Simulation summary

Q: What does PBE0-D3(BJ)//ωB97X-D3(BJ) give for the gas-phase dissociative ionization e⁻ + Cu(acac)(CO) → Cu(acac)⁺ + CO + 2 e⁻ (acac: acetylacetonato) (remark: not checked against measurements; the double hybrid and the other functionals disagree)?
A: The thermodynamic threshold (T = 0 K) is 9.12 eV.

Task: estimate the r2SCAN-D4//ωB97X-D3(BJ) result for the gas-phase dissociative electron attachment e⁻ + RuCp(SiH3)(CO)2 → RuCp(SiH3)(CO)⁻ (rearranged) + CO (remark: not checked against measurements).
Answer: thermodynamic threshold (T = 0 K) 0.76 eV